Simulation summary

Ga4AlBN2As4 (space group Cm) by WC (remark: doubtful: it includes the strain energy of another functional's geometry) → Ga2AlNAs2–Ga2BNAs2 mixing energy (P3m1 endmembers as reference) 14.83 meV/atom